Computed values

Formula; System; Method; Remark; Result
elementary step CCHCHC* → CHCHC* + C* over Ir(111) in the presence of 3.9 preadsorbed O* per nm²; periodic surface cell of 1.03 square nanometres; r2SCAN+rVV10//rev-vdW-DF2; the same calculation in rev-vdW-DF2 missed its lab check on clean surfaces' barriers; "activation energy from the adsorbed reactant 1.77 eV; transition-state energy relative to the separately adsorbed products 1.01 eV; ΔE_a,app (covered − clean), with gas-phase reference states 0.51 eV"
CHNH2* → CNH2* + H* on the Si-terminated Mo3Si(110) surface; -; optB88-vdW//rev-vdW-DF2; the same calculation in rev-vdW-DF2 missed its lab check; activation energy from the adsorbed reactant 1.06 eV
the reaction AlClF* → AlF* + Cl* on Al-terminated Al3Ti(110); -; optB88-vdW//rev-vdW-DF2; the same calculation in rev-vdW-DF2 missed its lab check; activation energy from the adsorbed reactant 0.48 eV
reaction Sc(Me-amd)2* → Sc(Me-amd)* + Me-amd* on Al/Sc-terminated Al3Sc(111); Me-amd: N,N'-dimethylacetamidinate; RPBE//rev-vdW-DF2; -; activation energy from the adsorbed reactant 1.19 eV
the reaction AlF2* → AlF* + F* on Rh(111); -; optB88-vdW//rev-vdW-DF2; the same calculation in rev-vdW-DF2 missed its lab check; activation energy from the adsorbed reactant 1.25 eV
elementary step CHCHCHC* → CHCHC* + CH* on Ru(0001) at an O precoverage of 11.8 nm⁻²; periodic surface cell of 1.02 square nanometres; rev-vdW-DF2; this method missed its lab check on clean surfaces' barriers; "activation energy from the adsorbed reactant 0.99 eV; ΔE_a,app (covered − clean), with gas-phase reference states 2.56 eV"
CH3Cl* → CH3* + Cl* on the Si-terminated TaSi2(10-12) surface; -; r2SCAN+rVV10//rev-vdW-DF2; "the same calculation in rev-vdW-DF2 missed its lab check; a structure isn't fully relaxed"; "activation energy from the adsorbed reactant 0.66 eV; E_TS − E(gas-phase reactant) 0.25 eV"
scission of CH2NH2* into CH2NH* and H* on the (100) face of the δ phase of Ni2Si terminated by Ni (axes b < a < c); -; RPBE//rev-vdW-DF2; -; activation energy from the adsorbed reactant 1.04 eV
the reaction CHCHCHCHC* → CHCHCHCH* + C* on Si-terminated tetragonal MoSi2(112); -; rev-vdW-DF2; "this method missed its lab check; the surface itself rearranges; the barrier may be too low, as DFT didn't follow the whole path; the saddle is mainly another motion than the bond's breaking"; activation energy from the adsorbed reactant 2.41 eV
reaction Ni(EtCp)2* → Ni(EtCp)* + (EtCp)* on Si-terminated NiSi2(111); -; optB88-vdW//rev-vdW-DF2; "the same calculation in rev-vdW-DF2 missed its lab check; the path may rise further; only an estimate, as no saddle converged"; "activation energy from the adsorbed reactant 0.73 eV; E_TS − E(gas-phase reactant) -0.92 eV"
loss of one H atom from adsorbed CH3C(O)CH2O to the Cu(111) surface, leaving CH2C(O)CH2O* and H*; -; RPBE//rev-vdW-DF2; -; activation energy from the adsorbed reactant 1.52 eV
AlH3F* → AlH3* + F* on the Al-terminated RuAl(100) surface; -; rev-vdW-DF2; this method missed its lab check; activation energy from the adsorbed reactant 0.87 eV
reaction MoH2Cp2* → MoH2(Cp)* + (Cp)* on Mo(110) precovered with 11.4 H per nm²; periodic surface cell of 1.75 square nanometres; optB88-vdW//rev-vdW-DF2; "the same calculation in rev-vdW-DF2 missed its lab check on clean surfaces' barriers; an adsorbed state may be short-lived"; activation energy from the adsorbed reactant 0.01 eV
H2O* → OH* + H* on the Si-terminated tetragonal WSi2(112) surface; -; optB88-vdW//rev-vdW-DF2; the same calculation in rev-vdW-DF2 missed its lab check; "activation energy from the adsorbed reactant 0.39 eV; E_TS − E(gas-phase reactant) -0.04 eV"
dissociation of NH3* into NH2* and H* on N-terminated ε-TaN(10-11); -; r2SCAN+rVV10//rev-vdW-DF2; the same calculation in rev-vdW-DF2 missed its lab check; "activation energy from the adsorbed reactant 0.83 eV; E_TS − E(gas-phase reactant) -1.01 eV"
the reaction COH* → CO* + H* on Co/Si-terminated CoSi2(110); -; optB88-vdW//rev-vdW-DF2; the same calculation in rev-vdW-DF2 missed its lab check; activation energy from the adsorbed reactant 0.69 eV
reaction Mo((CH3)3CNH)N* → Mo((CH3)3CN)N* + H* on Mo/N-terminated β-Mo2N(001); -; optB88-vdW//rev-vdW-DF2; the same calculation in rev-vdW-DF2 missed its lab check; activation energy from the adsorbed reactant 1.07 eV
reaction (Cp)* → CHCHCHCHCH* on Ni/Si-terminated NiSi(010) (axes b < a < c); -; r2SCAN+rVV10//rev-vdW-DF2; "the same calculation in rev-vdW-DF2 missed its lab check; the barrier may be too low, as DFT didn't follow the whole path"; activation energy from the adsorbed reactant 1.29 eV
reaction AlH2(N(CH3)3)* → AlH(N(CH3)3)* + H* on Al-terminated θ-CuAl2(001); -; optB88-vdW//rev-vdW-DF2; "the same calculation in rev-vdW-DF2 missed its lab check; the surface itself rearranges"; activation energy from the adsorbed reactant 0.44 eV
conversion of the ring species cyclo[CH(CH2CH3)CH2CH2CH2CH2]* to cyclo[C(CH2CH3)CH2CH2CH2CH2]* with release of H* onto Co(0001); -; r2SCAN+rVV10//rev-vdW-DF2; the same calculation in rev-vdW-DF2 missed its lab check; "activation energy from the adsorbed reactant 1.17 eV; E_TS − E(gas-phase reactant) 0.33 eV"
surface reaction CHCNCH_ads → CHCNC_ads + H_ads on IrAl(110), Al/Ir termination; -; optB88-vdW//rev-vdW-DF2; the same calculation in rev-vdW-DF2 missed its lab check; activation energy from the adsorbed reactant 1.33 eV
Ta(CH3)3Cl(ads) → Ta(CH3)2Cl(ads) + CH3(ads) on Al3Ta(110) with Al termination; -; r2SCAN+rVV10//rev-vdW-DF2; the same calculation in rev-vdW-DF2 missed its lab check; activation energy from the adsorbed reactant 0.72 eV
C2H5* ⟶ C2H4* + H* at the Si-terminated (011) facet of IrSi (lattice constants b < a < c); -; rev-vdW-DF2; this method missed its lab check; activation energy from the adsorbed reactant 1.30 eV
the reaction RhF5* → RhF4* + F* on Si-terminated MnP-type RhSi(011) (axes b < a < c); -; rev-vdW-DF2; "this method missed its lab check; the saddle is mainly another motion than the bond's breaking; further bonds break past the saddle"; activation energy from the adsorbed reactant 0.07 eV
reaction Ti(cyclo[CCHCHCHCH])* → Ti* + cyclo[CCHCHCHCH]* on Si-terminated C54-TiSi2(111) precovered with 8.8 Si per nm²; periodic surface cell of 1.36 square nanometres; rev-vdW-DF2; "this method missed its lab check on clean surfaces' barriers; the surface itself rearranges; the saddle is mainly another motion than the bond's breaking"; "activation energy from the adsorbed reactant 2.89 eV; transition-state energy relative to the separately adsorbed products 0.92 eV; ΔE_a,app (covered − clean), with gas-phase reference states -0.14 eV"
H abstraction from adsorbed cyclo[CH2CH2CH2CH2CHCH] giving adsorbed cyclo[CH2CH2CH2CHCHCH] and adsorbed H on Ru/Si-terminated CsCl-type RuSi(110); -; r2SCAN+rVV10//rev-vdW-DF2; the same calculation in rev-vdW-DF2 missed its lab check; "activation energy from the adsorbed reactant 0.88 eV; E_TS − E(gas-phase reactant) -0.15 eV"
loss of one H atom from adsorbed CH3N(CH2)CH3 to the W(110) surface, leaving CH3N(CH)CH3* and H*; -; optB88-vdW//rev-vdW-DF2; the same calculation in rev-vdW-DF2 missed its lab check; activation energy from the adsorbed reactant 0.59 eV
the reaction CH3* → CH2* + H* on Si-terminated ZrSi2(021) (axes c < a < b); -; optB88-vdW//rev-vdW-DF2; the same calculation in rev-vdW-DF2 missed its lab check; activation energy from the adsorbed reactant 1.08 eV
the reaction cyclo[C(CH3)(SiCl)CHCHCHCH]* → cyclo[C(CH3)(Si)CHCHCHCH]* + Cl* on Si-terminated PtSi(011) (axes b < a < c); -; rev-vdW-DF2; "this method missed its lab check; the surface itself rearranges"; activation energy from the adsorbed reactant 0.27 eV
surface reaction CH3N(CH2)CH3_ads → CH3N(CH)CH3_ads + H_ads on CoAl(110), Al/Co termination; -; RPBE//rev-vdW-DF2; -; activation energy from the adsorbed reactant 0.26 eV
the reaction CH3C(CH2)(CH3)NH2* → CH3C(CH)(CH3)NH2* + H* on Ni(111); -; r2SCAN+rVV10//rev-vdW-DF2; the same calculation in rev-vdW-DF2 missed its lab check; activation energy from the adsorbed reactant 0.48 eV